Computed values

## amorphous gallium-zinc oxide (1:1 Ga:Zn), O atom (bonded to 2 Ga and 1 Zn; 2.60 Å from the defect) at an O vacancy holding one H (charge +1; as H on metal; the missing O was bonded to 2 Ga and 1 Zn; nearest metals Ga at 1.8 Å, Ga at 1.9 Å, Zn at 2.6 Å, Zn at 2.9 Å and Ga at 3.3 Å)
LAK on r2SCAN geometries results
remark: such values missed their lab check; a learned potential made the glass
NQCC C_Q for ¹⁷O: 3.16 MHz

## 2H-MoSe2 (space group P63/mmc) with V replacing 4.17% of the Mo atoms (6.7×10²⁰ cm⁻³), non-SOC calculation, bulk layered phase, ordered array of charge-neutral dopants, undoped lattice constants from r2SCAN+rVV10
LAK on r2SCAN+rVV10 geometries results
remark: not checked against measurements; the sampled k-points may miss some valleys
E_VBM − EF: 0.245 eV
conduction band minimum relative to the Fermi level: 1.262 eV

## interstitial O near the a-HfO2/a-SiO2 interface, on the a-HfO2 side, 5.3 Å from interface 1, bonds: 2 O at charge +2, 3 Hf at charge -2, Fermi level at the valence band maximum of a-HfO2, chemical potential from O2 molecules
DFT-HSE06 results
remark: one site in one model; not checked against measurements
formation energy (q = +2): -1.31 eV
formation energy (q = +1): 0.14 eV
formation energy (q = -1): 3.40 eV

## hydroxylated α-Al2O3(0001) surface with 15.3 bridging OH groups per nm², ordered monolayer of the silanetriol C6H7F9O3Si (O-H* + R-Si(OH)3 → O-Si(OH)2R* + H2O, R = 1H,1H,2H,2H-perfluorohexyl), grafting density 3.41 molecules/nm², 2 per simulation cell
rev-vdW-DF2 results
remark: this kind of calculation missed its lab check; such changes were mostly too negative; the silanes aren't cross-linked
work function shift relative to the uncoated surface, from the vacuum potential step in the absence of band bending: 1.29 eV

## pristine InAs(110), O atom (in CH3O; bonded to C, and to In of the surface) of the adsorbed product of the step MeOH → OMe* + H* (MeOH dissociates at a bond to H), adsorbed at an areal density of 0.64/nm²
HSE06 ΔSCF on r2SCAN+rVV10 geometries results
remark: not checked against measurements; the product may have lower forms
O 1s core-level shift relative to O bonded to H and C in gas-phase methanol: -4.75 eV

## gas-phase ligand exchange WH2Cp2 + Al(C2H5)3 → WH(C2H5)Cp2 + AlH(C2H5)2
PW6B95-D3(BJ)//ωB97X-D3(BJ) results
remark: not checked against measurements
enthalpy change from reactants to products at 298 K: 59.6 kJ mol⁻¹

## gallium(III) nitride, N self-interstitial adjacent to substitutional Fe on the Ga site (N(i)–Fe(Ga)), charge -1, spin 3/2, about Cs symmetry, nucleus: N with 3 Ga at 1.91 Å and 1 Fe at 2.10 Å, 2.1 Å from the atom with the most spin
PBEsol on HSE06 geometries results
a_iso(¹⁴N): 6.79 MHz
¹⁴N anisotropic hyperfine constant b (A∥ = a + 2b): 1.08 MHz
¹⁴N nuclear quadrupole coupling constant: -0.95 MHz
∫(ρ↑ − ρ↓) dV over the atom's Voronoi cell: 0.102 electrons

## SiO2(101) (α-cristobalite, 4.9 single silanols/nm²), band of the Si-O stretch of OH bonded to Hf and Si (one mode per cell) at the reacting site before the step O-HfCl3* + N2H4 → O-HfCl2(NHNH2)* + HCl (earlier: HfCl4 binds at O-H and loses Cl as HCl), cell area 1.6 nm²
r2SCAN+rVV10 results
remark: not checked against measurements; less sure, as it couples to atoms that were held
IIR per cell (E ⊥ surface): 30 km/mol

## SiOₓ (amorphous, x = 1.75, cell formula Si40O70), reaction Si-Si + HBr → Si-Br + H-Si of one molecule with one Si-Si bond, mean of representative bonds, n = 3
rev-vdW-DF2 on r2SCAN+rVV10 geometries results
remark: the same calculation in r2SCAN+rVV10 missed its lab check on reaction energies; the glass is a bond-switching model; many such bonds gave no path
E(product) − E(empty glass) − E(free molecule): 1.33 eV

## encounter complex in the gas-phase protolytic reaction of RhCl2F with HF yielding RhClF2 and HCl, spin triplet
PBE0-D3(BJ)//ωB97X-D3(BJ) results
remark: not checked against measurements
relative enthalpy at 298 K (vs. separated reactants): -39.6 kJ mol⁻¹

## bare monoclinic ZrO2(-111), N atom (in C2H6N; bonded to 2 C, and to Zr of the surface; N-C 1.44 to 1.45 Å, N-surface Zr 2.09 Å) of the adsorbed product of the step Hf(NMe2)3* → Hf(NMe2)2* + NMe2* (earlier: Hf(NMe2)4 dissociates at its bond to NMe2), coverage 0.75 per nm²
HSE06 ΔSCF on r2SCAN+rVV10 geometries results
remark: not checked against measurements; the product may have lower forms
N 1s CLS vs. the N site with one Hf and 2 C as bonded neighbours in gas-phase TDMAHf: -0.93 eV

## Al(acac)(CH3)2(a) = Al(acac)(CH3)(a) + CH3(a) on Cu(111), acac: acetylacetonate
rev-vdW-DF2 results
Al–C distance in the transition state, breaking bond: 2.09 Å
ν_imag of the transition state (magnitude, slab frozen): 59 cm-1
Q_ads^TS (Bader, net): 0.06 e
ΔE_ZPE‡ for the forward reaction: -0.02 eV